Calculated properties

K1 Nb2 O6 Sr1 in Cmmm, substitutional N on the O site (site 1 of 2), 1 out of 18 | r2SCAN | N(E) within ~0.4 eV of E_F 0.161 states/eV per atom
ordered Cd0.25Zn0.75S0.75Se0.25 in Pmm2, neutral Zn vacancy defect (site 3 of 3), 32-atom supercell, elemental reference states | r²SCAN+D3(BJ)-ATM | E_form 4.50 eV
NiAs-type scandium monotelluride, substitutional B on the Te site, 25% B doping | r2SCAN | N(E) within ~0.4 eV of E_F 0.753 states/eV per atom
Ta4Ag7PdCu4 in I4mm | EAM (force field) (remark: doubtful: it relaxed to a cell whose proportions differ from the given one's by over 8%) | maximum phonon frequency at Γ (simulation cell) 210.4 cm⁻¹ | mixing energy relative to TaAg2Cu and TaPd2Cu in the P4/mmm structure 4.523 meV/atom